According to r2SCAN+U, the spinel Ni₂GeO₄(311) surface (terminated by a half layer of Ni over 4 O) has an ESS − EV (filled surface states) of 1.09 eV, an E_CBM − ESS (lowest unoccupied surface state) of 0.57 eV and a directionally averaged tensile surface stress of -0.1 N/m.

At the hybrid DFT (HSE06) level, the monoclinic Fe₂Cu₂Ge₄O₁₃(001) surface in P2₁/m, no. 11 (terminated by 2 O over Ge, from the bulk band edges) shows an E_vac − E_VBM of 9.57 eV.

At the PBE0 level, C on O's site next to S on O's site in monoclinic HfO2 in P21/c (remark: a level of C_O–S_O may be missing) shows a double donor level (2+/1+) above Ev of 3.02 eV, a donor level (1+/0) above Ev of 3.43 eV and a transition level (0/2-) above Ev of 4.22 eV.

At the DFT (r2SCAN) level, the orthorhombic Ga₂GeO₄(010) surface in Ama2, no. 40 (terminated by 2 Ga over 3 O, from the bulk band edges) shows an electron affinity of 2.54 eV.

At the DFT (r2SCAN) level, the (11-2) surface of CsNb(PO4)2 in C2/m (ending in 2 O over O, from the bulk band edges) shows an electron affinity of 4.97 eV.

According to DFT (r2SCAN), the (001) surface of NbRh2Cu in P4/mmm (ending in half a plane of Rh over NbCu) has a directionally averaged tensile surface stress of 2.5 N/m.

According to RPA+ on HSE06's orbitals, diffusion of interstitial arsenic in Si (-1 charge state) (remark: HSE06's gap at that k-point is only 0.49 eV in one structure, and the RPA is unsure at small gaps; The program warned of gap_may_close) has a migration barrier in all three dimensions of 0.62 eV.

According to hybrid DFT (HSE06), interstitial N in wurtzite GaN in P63mc has a 0–0 transition energy for hole capture starting from charge state 0 of 2.00 eV, a dFC (hole capture, initial charge state 0) of 1.00 eV, an average phonon energy for hole capture in charge state 0 of 94 meV, a classical barrier ΔEb for non-radiative hole capture in the 0 charge state of 0.25 eV, an emission peak energy for radiative hole capture in charge state 0 of 0.99 eV and a PL band width W(300 K) for hole capture by the 0 state of 0.74 eV.

According to r2SCAN with HSE06 band edges, a missing gallium atom in GaAs (optimal growth conditions for forming the defect) has a formation energy for EF in the middle of the band gap of 2.40 eV.

According to DFT (r2SCAN), the rhombohedral Mo₆SbS₈(10-11) surface in R-3, no. 148 (terminated by S over MoS and, on the other side, terminated by Sb over S) has a mean surface excess energy per unit area of 0.44 J/m2 and an average isotropic surface stress (positive = tensile) of -0.5 N/m.

According to DFT (r2SCAN), monoclinic MnBiO₃ in C2/c, no. 15 has a N(EF) with SOC of 0.04 per eV per atom.

At the r2SCAN+rVV10 with HSE06 band edges level, F on Se's site in Ba2GeTe2Se2 in P21/m (in the growth that favours it most) (remark: further charges may be stable) shows a formation energy for EF in the middle of the band gap of 1.39 eV.

At the r2SCAN with HSE06 band edges level, tetragonal Cu₃AsS₄ shows a p-type doping limit above the VBM of -1.16 eV and a depth of the n-type pinning level below EC of 0.18 eV.

At the DFT (r2SCAN) level, the thortveitite-type Sc₂Si₂O₇(110) surface (terminated by 2 O over Sc) shows an ESS − EV (filled surface states) of 0.42 eV and a directionally averaged tensile surface stress of 2.2 N/m.

At the DD-RSH-CAM level, the ruthenium self-interstitial in hexagonal RuMg₂LiH₇ in P6₃/mmc, no. 194 shows a transition level (4+/2+) above Ev of 2.64 eV, a transition level (4+/2+) below Ec of 3.41 eV, a double donor level (2+/1+) above Ev of 3.58 eV, a double donor level (2+/1+) below Ec of 2.47 eV, a donor level (1+/0) above Ev of 4.26 eV and a donor level (1+/0) below Ec of 1.79 eV.

According to DFT (r2SCAN), Ge on Zr's site next to La on Zr's site in monoclinic ZrO2 in P21/c has a metastable double acceptor level (1-/2-) above Ev of 3.76 eV and a metastable triple acceptor level (2-/3-) above Ev of 3.09 eV.